DFT results

| Crystal | Symmetry | Method | Mean atomic volume [Å³ per atom] |
|---|---|---|---|
| Sc<sub>9</sub>ZnN<sub>10</sub> | P4/m | r2SCAN | 11.3 |